r²SCAN+rVV10 gives SrCa₂Sb₂ (P3̄m1, No. 164) a bulk modulus B0 of 34 GPa. DFT-r2SCAN predicts that La₈CuIn₂ (C2/m, No. 12) has a bulk modulus B0 of 38 GPa. DFT-r2SCAN predicts that Cr₆GaAs (R3̄, No. 148) has a bulk modulus B0 of 88 GPa. DFT-r2SCAN gives L12 HoAl₃ a bulk modulus B0 of 85 GPa. DFT-r2SCAN gives CaY2Ni (P4/mmm) a bulk modulus B0 of 43 GPa. r²SCAN+rVV10 gives yellow-phase cesium lead triiodide a bulk modulus B0 of 16 GPa. Measurements on it find a bulk modulus of 27.7 GPa (orthorhombic Pnma, 298 K, synchrotron XRD). DFT-r2SCAN gives Ti₃NiPt₂GaAl₂ (Amm2, No. 38) a bulk modulus B0 of 168 GPa. DFT-r2SCAN predicts that AgRhF₆ (P1̄, No. 2) has a bulk modulus B0 of 30 GPa.